crystal & system & theory & remark & result \\
\hline
SiOC(CH3)(CHC(CH3)(O)) adsorbed on Ru/Si-terminated CsCl-type RuSi(110) & - & RPBE//rev-vdW-DF2 & the same calculation in rev-vdW-DF2 missed its lab check & formation energy (against CH4(g), H2O(g), SiH4(g) and H2(g)) 6.15 eV \\
F at an interstitial site in amorphous In-Ga oxide (In:Ga = 1:1 at. ratio) & fluoride site at q = -1, bond lengths F–Ga 1.97 Å and F–In 2.24 Å, E$_{F}$ at the CBM, referenced to ½F$_{2}$ & HISS & a learned potential made the glass; not checked against measurements; one site in one model & formation energy (charge -1) -3.83 eV \\
adsorbed cyclo-CCH(O)CH$_{2}$CH$_{2}$CCHCHCH on the (211) surface of rhodium & - & RPBE//rev-vdW-DF2 & the same calculation in rev-vdW-DF2 missed its lab check & formation energy (against H2O(g), CH4(g) and H2(g)) 10.43 eV \\
Ti(cyclo[CCHCHCHCH])(N(CH3)2)3 adsorbed on Si-terminated C54-TiSi2(111) & - & r2SCAN+rVV10//rev-vdW-DF2 & the same calculation in rev-vdW-DF2 missed its lab check; the surface itself rearranges & formation energy (against Ti(s), CH4(g), NH3(g) and H2(g)) 9.65 eV \\
SiHI adsorbed on the (110) facet of Mo$_{3}$Si with Si as the terminating layer & - & optB88-vdW//rev-vdW-DF2 & the same calculation in rev-vdW-DF2 missed its lab check & formation energy (against SiH4(g), HI(g) and H2(g)) -1.87 eV \\
Ir(CH3C(O)CHC(CH2)O)(acac) adsorbed on Si-terminated IrSi(011) (axes b < a < c) & acac: acetylacetonate & optB88-vdW//rev-vdW-DF2 & the same calculation in rev-vdW-DF2 missed its lab check & formation energy (against Ir(s), CH4(g), H2O(g) and H2(g)) 8.43 eV \\
adsorbed CN on Cu(111) & - & optB88-vdW//rev-vdW-DF2 & the same calculation in rev-vdW-DF2 missed its lab check & formation energy (against CH4(g), NH3(g) and H2(g)) 2.61 eV \\
Ru(cyclo[C(CH2CH3)CCHCHCH])(dmpd) adsorbed on Ru(10-15) & dmpd: 2,4-dimethylpentadienyl & r2SCAN+rVV10//rev-vdW-DF2 & the same calculation in rev-vdW-DF2 missed its lab check & formation energy (against Ru(s), CH4(g) and H2(g)) 10.11 eV \\